Computed values

(11-20)-oriented Ni2Pd3Co2 surface (space group R3m), 3.9 Å thick film by DFT-PBEsol → γ_surf 2.18 J m-2
A15 Nb3Ge by r²SCAN+D3(BJ) → mean density of states in a window of roughly ±0.4 eV centred on EF 1.050 states/eV per atom
Zn2Cd3SSe4 (space group Cm), neutral point defect Zn_i, calculated in a cell of 30 atoms by r²SCAN+D3(BJ)-ATM → calculated largest energy gap near the Fermi level 0.597 eV, calculated E_gap (HOMO-LUMO) 0.597 eV
Co2BaSi2 (space group I4/mmm) by DFT-PBEsol (remark: without LO-TO splitting) → highest Γ-point phonon frequency 407 cm⁻¹
VScO4 (space group Cmcm) by GAM → absorption edge at α = 10 μm⁻¹ 3.436 eV, power reflection coefficient at 589 nm 17.44 %, 589 nm refractive index 2.434, 589 nm extinction coefficient 0.000, 193 nm refractive index 2.061, 193 nm extinction coefficient 1.440
(100)-oriented AgMgSr surface (space group P4/nmm), 11.3 Å thick film by PET-OMat-S (machine-learned potential) → γ_surf 0.54 J m-2
(001)-oriented Rh8Nb surface (space group I4/mmm), 7.6 Å thick film by MACE-MPA-0 (machine-learned potential) → γ_surf 2.39 J m-2
PdK2F4 (space group C2/m) by DFT (LDA) (remark: doubtful: it relaxed to a cell whose proportions differ from the given one's by over 8%) → atomic volume 15.7 Å³/atom